First-principles data

formula & case & method & remark & result \\
\hline
gas-phase reaction ZnMe(OH) → Zn(OH) + Me & - & ωB97M-V//PBE0-D3(BJ) & this method missed its lab check & bond dissociation enthalpy (BDE) at 298 K 319.9 kJ/mol; free energy change ΔG for the reaction at 298 K, 1 bar 279 kJ/mol; free energy change ΔG for the reaction at 500 K, 1 bar 249 kJ/mol; free energy change ΔG for the reaction at 700 K, 1 bar 220 kJ/mol \\
the gas-phase reaction RhI3 → RhI2 + I & - & r²SCAN-D4//PBE0-D3(BJ) & not checked against measurements; a ground state's spin is unsure & bond dissociation enthalpy (BDE) at 298 K 176.5 kJ/mol \\
the gas-phase reaction Sb(NHMe)3 → Sb(NHMe)2 + NHMe & - & r²SCAN-D4//PBE0-D3(BJ) & not checked against measurements & bond dissociation enthalpy (BDE) at 298 K 236.0 kJ/mol \\
gas-phase reaction GeMe(OH)3 → GeMe(OH)2 + OH & - & ωB97M-V//PBE0-D3(BJ) & not checked against measurements & bond dissociation enthalpy (BDE) at 298 K 442.2 kJ/mol; free energy change ΔG for the reaction at 298 K, 1 bar 393 kJ/mol; free energy change ΔG for the reaction at 500 K, 1 bar 359 kJ/mol; free energy change ΔG for the reaction at 700 K, 1 bar 325 kJ/mol \\
gas-phase reaction Cu(EtCp) → Cu + EtCp & - & ωB97M(2)//PBE0-D3(BJ) & not checked against measurements & bond dissociation enthalpy (BDE) at 298 K 240.6 kJ/mol \\
gas-phase reaction InCl2(dmp) → InCl2 + dmp & dmp: 3-dimethylaminopropyl & CCSD(T)//PBE0-D3(BJ) & not checked against measurements & bond dissociation enthalpy (BDE) at 298 K 355.5 kJ/mol \\
gas-phase reaction Si(OMe)3(Me-amd) → Si(OMe)3 + Me-amd & Me-amd: N,N'-dimethylacetamidinato & r²SCAN-D4//PBE0-D3(BJ) & not checked against measurements & bond dissociation enthalpy (BDE) at 298 K 393.6 kJ/mol \\
gas-phase reaction Rh(thd)3 → Rh(thd)2 + thd & thd: 2,2,6,6-tetramethyl-3,5-heptanedionato & ωB97M(2)//PBE0-D3(BJ) & not checked against measurements & bond dissociation enthalpy (BDE) at 298 K 335.6 kJ/mol \\
gas-phase reaction ZrMeCl3 → ZrCl3 + Me & - & CCSD(T)//PBE0-D3(BJ) & not checked against measurements & bond dissociation enthalpy (BDE) at 298 K 291.5 kJ/mol \\
the gas-phase reaction MoCl(NH2)4 → MoCl(NH2)3 + NH2 & - & CCSD(T)//PBE0-D3(BJ) & not checked against measurements; a ground state's spin is unsure & bond dissociation enthalpy (BDE) at 298 K 268.6 kJ/mol \\
the gas-phase reaction Hf(hmds)(OMe)3 → Hf(OMe)3 + hmds & hmds: bis(trimethylsilyl)amido & ωB97M(2)//PBE0-D3(BJ) & not checked against measurements & bond dissociation enthalpy (BDE) at 298 K 475.4 kJ/mol \\
gas-phase reaction Mg(CF3)Cl → MgCl + CF3 & - & PBE0-D3(BJ) & not checked against measurements & bond dissociation enthalpy (BDE) at 298 K 246.3 kJ/mol; ΔrS(298 K, 1 bar) 151 J/(mol K) \\
gas-phase reaction AsCl2(OH) → AsCl2 + OH & - & PBE0-D3(BJ) & not checked against measurements & bond dissociation enthalpy (BDE) at 298 K 344.6 kJ/mol; ΔrS(298 K, 1 bar) 153 J/(mol K) \\
gas-phase reaction Cr(CO)5(PEt3) → Cr(CO)5 + PEt3 & - & ωB97M-V//PBE0-D3(BJ) & this method missed its lab check & bond dissociation enthalpy (BDE) at 298 K 202.4 kJ/mol; free energy change ΔG for the reaction at 298 K, 1 bar 143 kJ/mol; free energy change ΔG for the reaction at 500 K, 1 bar 102 kJ/mol; free energy change ΔG for the reaction at 700 K, 1 bar 62 kJ/mol \\
the gas-phase reaction GaMe(NH2)2 → GaMe(NH2) + NH2 & - & r²SCAN-D4//PBE0-D3(BJ) & not checked against measurements; a structure keeps a stray imaginary mode & bond dissociation enthalpy (BDE) at 298 K 357.5 kJ/mol \\
the gas-phase reaction Si(SiMe3)(NMe2)3 → Si(NMe2)3 + SiMe3 & - & ωB97M-V//PBE0-D3(BJ) & - & bond dissociation enthalpy (BDE) at 298 K 338.8 kJ/mol; free energy change ΔG for the reaction at 298 K, 1 bar 279 kJ/mol; free energy change ΔG for the reaction at 500 K, 1 bar 238 kJ/mol; free energy change ΔG for the reaction at 700 K, 1 bar 197 kJ/mol \\